First-principles data

We ran Boltzmann transport at a constant relaxation time (r2SCAN's bands fitted to HSE06's, with spin-orbit coupling) on Bi3InTe6 (R3m) (temperature: 300, bands: hse06) and found that its undoped Seebeck coefficient at room temperature is -30 μV/K.